Formula & Symmetry & Method & Remark & Formation energy per atom [eV/atom] & observed \\
\hline
trigonal strontium silver oxide SrAg2O2 & P-3m1 & hybrid DFT (HSE06) & - & -1.00 & - \\
La4Te3SeS3 & C2 & DFT-PBEsol & - & -1.79 & - \\
monoclinic AuO2Sb & P2_1/m & hybrid DFT (HSE06) & doubtful: it relaxed to a cell whose proportions differ from the given one's by over 8% & -0.68 & - \\
tetragonal Ti-W-Ru compound Ti4WRu3 & P4/mmm & AM05 & - & -0.53 & - \\
tetragonal cadmium gallium oxide CdGa2O4 & P-42m & DFT-PBEsol & - & -1.59 & CdGa2O4 (Fd-3m): formation enthalpy -324.1 kcal/mol (298 K) \\
rhombohedral As4Ga2In5N3 & R3m & DFT (LDA) & doubtful: it includes the strain energy of another functional's geometry & 0.01 & - \\
NaCaBN2 & I-4m2 & RPA@r²SCAN & - & -0.95 & - \\
rhombohedral HfPSiZr & R3m & MS-B86bl & - & -0.87 & - \\
orthorhombic PbPtSeTe & Amm2 & hybrid DFT (HSE06) & doubtful: it includes the strain energy of another functional's geometry & -0.20 & - \\
PbGeSnSSe2 & Amm2 & rev-vdW-DF2 & - & -0.44 & - \\
tetragonal potassium cadmium chloride K3Cd2Cl7 & I4/mmm & BLYP & doubtful: it includes the strain energy of another functional's geometry & -1.55 & - \\
orthorhombic Y-Mn-Ga compound Y2Mn2Ga & Cmmm & DFT (r2SCAN) & - & 0.04 & - \\
rhombohedral GeMgO3 & R32 & DFT-PBEsol & - & -2.21 & GeMgO3 (phase not stated): formation enthalpy -2.5046 eV/atom (298 K) \\
monoclinic As2O8PtSr & C2/m & DFT (r2SCAN) & - & -1.56 & - \\
tetragonal Ta-In compound TaIn3 & I4/mmm & SCAN & doubtful: it includes the strain energy of another functional's geometry & 0.17 & - \\
orthorhombic Pd-Au-In compound PdAuIn & Imma & hybrid DFT (HSE06) & - & -0.41 & - \\